First-principles data

free-standing (101) slab of polar orthorhombic (Pca21) ZrO2 with 4 cation layers, polar axis c, with 1 × (F⁻ added on the positive face and O replaced by F on the negative face) per 37 Å² cell
functional: r²SCAN+rVV10
remark: not checked against measurements
mean QTAIM charge of the cations in cation plane 1 from the surface at the positive end of the polarization: 2.64 e
mean QTAIM charge of the cations in cation plane 2 from the surface at the positive end of the polarization: 2.66 e
mean QTAIM charge of the cations in cation plane 3 from the surface at the positive end of the polarization: 2.68 e
mean QTAIM charge of the cations in cation plane 4 from the surface at the positive end of the polarization: 2.64 e

slab model of the monoclinic Hf0.5Zr0.5O2 (-101) surface (P21/c, free-standing, 8 cation layers), Hf and Zr in alternate planes, with 3 × (O added as a peroxide) on each face per 35 Å² cell
functional: r²SCAN+rVV10
remark: not checked against measurements
mean cation q_Bader (cation layer 1 from the surface, two-face average): 2.62 e
mean cation q_Bader (cation layer 2 from the surface, two-face average): 2.66 e
mean cation q_Bader (cation layer 3 from the surface, two-face average): 2.66 e
mean cation q_Bader (cation layer 4 from the surface, two-face average): 2.66 e